Crystal	Symmetry	Theory	Result
CCaCo2Si	#63	DFT-r2SCAN	EFG V_zz (Ca) -1.34 ×10²¹ V/m²; EFG asymmetry parameter η at the Ca site 0.23; abs(C_Q) for Ca 1.32 MHz; highest pure quadrupole resonance frequency of calcium 0.281 MHz; EFG V_zz (Co) 5.97 ×10²¹ V/m²; EFG asymmetry parameter η at the Co site 0.56
C8H2O3Cl2	#15	DFT-HSE06	calculated E_g 3.5 eV
Ni5PrSn	#194	DFT-r2SCAN	EFG V_zz (Sn) -10.8 ×10²¹ V/m²; EFG asymmetry parameter η at the Sn site 0.00
Cl4Cu4O12Te5	#85	DFT-r2SCAN	magnetic moment per atom 0.0 μB/atom
pyrochlore F6Hg2Ni2O	-	r²SCAN+U	Bader volume averaged over Hg sites 18.2 Å³; Bader volume averaged over Ni sites 8.6 Å³; Bader volume averaged over O sites 13.1 Å³; Bader volume averaged over F sites 12.1 Å³
LiSr6Tl	#139	DFT-r2SCAN	plasma frequency 1.97 eV; r.m.s. Fermi speed 3.97 ×10⁵ m/s; ρλ 53.8 ×10⁻¹⁶ Ω m²; minimum plasma frequency 0.59 eV; ω_p,max 2.38 eV; ρλ product along the best axis 37.3 ×10⁻¹⁶ Ω m²
tetragonal As2BaNi2	#139	DFT-r2SCAN	mean Bader charge on barium atoms 1.31 e; mean Bader charge on nickel atoms 0.04 e; mean Bader charge on arsenic atoms -0.70 e
C14H13N5O2S	#2	r²SCAN+rVV10	N 2p orbital occupancy per atom 3.1; nitrogen 2p band centre (filled states only, valence band top at zero) -5.03 eV; S 3p orbital occupancy per atom 3.9; sulfur 3p band centre (filled states only, valence band top at zero) -2.64 eV
Al5Fe10Ga	#97	DFT-r2SCAN	nearest-neighbour Fe–Fe distance 2.33 Å; shortest Ga–Al distance 2.33 Å; shortest Fe–Al distance 2.42 Å
Ag2Pd5Sc	#139	DFT-r2SCAN	B_0 147 GPa
ClI2Ti	#38	r²SCAN+U+rVV10	slope of E_g versus pressure -42.6 meV/GPa; calculated band-gap deformation potential dE_g/d ln V 0.46 eV; calculated dE_g^dir/d ln V 0.47 eV; relative change in magnetic moment per unit volumetric strain, (dM/M)/(dV/V) 0.17; K 10.7 GPa
Cs2CuO4Pd	#38	DFT-r2SCAN	hole effective mass along the a axis 16 m_0; hole mass along the b-axis 20 m_0; hole effective mass along [001] 25 m_0
Ag3MnPd4	#139	DFT-r2SCAN	Mn 3d orbital occupancy per atom 5.4; manganese 3d band centre (filled states only, Fermi level at zero) -3.02 eV; Pd 4d orbital occupancy per atom 9.5; palladium 4d band centre (filled states only, Fermi level at zero) -2.21 eV; Ag 4d orbital occupancy per atom 9.8; silver 4d band centre (filled states only, Fermi level at zero) -4.41 eV
SSe3Sn2	#2	r²SCAN+rVV10	electron band mass 0.36 m_0
Cu4In	#87	DFT-r2SCAN	ΔH_f 0.0 eV per atom
cesium sodium hexacyanoferrate(III)	#14	DFT-r2SCAN	N 2p orbital occupancy per atom 3.6; nitrogen 2p band centre (filled states only, valence band top at zero) -2.76 eV
BCo4Dy	#191	DFT-r2SCAN	volume-normalised absorption cross-section of a small spherical particle in water over 400–700 nm 15 μm²/μm³; volume-normalised absorption cross-section of a small spherical particle in water over 700–1350 nm 4.1 μm²/μm³
Y2OBr3	C2/m	r²SCAN+rVV10	electron band mass 1.40 m_0
CsF6HgNa2	#12	DFT-r2SCAN	E_hull 67 meV atom⁻¹; atomisation energy per atom 3.13 eV per atom; crystallographic density D_x 5.15 g/cm³; SOC-corrected formation energy -2.283 eV per atom
GaSb2Te2Cl4	P-1	r²SCAN+rVV10	shortest Ga–Cl distance 2.17 Å; shortest Sb–Te distance 2.82 Å
AlHfMnRu	#216	DFT-r2SCAN	magnetic moment per atom 1.0 μB/atom
Cu3Si2Zr	#12	DFT-r2SCAN	ΔH_f -0.4 eV per atom
C10H6O4N4	#69	r²SCAN + SOC	magnitude of the valence-band spin splitting 0.00 meV; valence-band spin-splitting coefficient α 0.00 eV Å; spin-splitting energy ΔE (CB) 0.00 meV; linear spin-splitting coefficient of the conduction band 0.00 eV Å
Al4CoSc2Si2	#139	DFT-r2SCAN	absorptive part ε_2 of the interband dielectric function averaged from 800 to 2500 nm 24